Computed values

HSE predicts that a Si dangling bond (backed by two N and one O) with added Cl near the interface of SiO2 on Si3N4 (d_int = 0.7 Å (in a-Si₃N₄, from interface #2)) (remark: one site in one model; shallow levels aren't counted; a lower structure may be missing) has a stable charge across the gap of amorphous Si3N4 of 0.00 e.